Computed values

We ran r2SCAN + a Boltzmann size-effect model on CuBe2 (space group Fd-3m) ((110) top surface, current in that plane and perpendicular to [1-10], single crystal with fully diffuse surfaces) (remark: not checked against measurements; its bulk resistivity comes from a calculation that missed its lab check) and found that its square-wire resistivity at 295 K (5 nm wide) is 33.1 μΩ cm, its square-wire resistivity at 295 K (10 nm wide) is 19.1 μΩ cm and its square-wire resistivity at 295 K (20 nm wide) is 11.9 μΩ cm.